orthorhombic NbIBrCl2 in Immm was studied in HSE, where its theoretical minimum direct band gap equals 1.96 eV, its theoretical band-gap energy (incl. SOC) equals 1.86 eV and its theoretical Eg^dir (with SOC) equals 1.86 eV. CsAc(CO3)2 in C2/c was studied in r²SCAN, where its bulk/shear modulus ratio equals 2.47, its speed of longitudinal sound waves equals 3.85 km s⁻¹, its speed of sound (transverse waves) equals 1.97 km s⁻¹, its Debye-averaged speed of sound equals 2.21 km s⁻¹, its Debye temperature θD equals 257 K and its minimum lattice thermal conductivity κ_min equals 0.66 W/(m·K).